First-principles data

| Formula | Space group | System | Functional | Result |
|---|---|---|---|---|
| alpha-Al2O3 | R-3c | Ni on Al's site | the study of a defect in DD-RSH-CAM (with r2SCAN's lattice and size correction) | donor level below the CBM (DD-RSH-CAM) 8.66 eV; defect acceptor level above the VBM (DD-RSH-CAM) 2.30 eV; deepest defect level from the nearest band edge (DD-RSH-CAM) 2.30 eV |
| monoclinic In3AsP2 | Cc | P_i | the study of a defect in DD-RSH-CAM (with r2SCAN+rVV10's lattice and size correction) | donor level below the CBM (DD-RSH-CAM) 0.05 eV; deepest defect level from the nearest band edge (DD-RSH-CAM) 0.05 eV |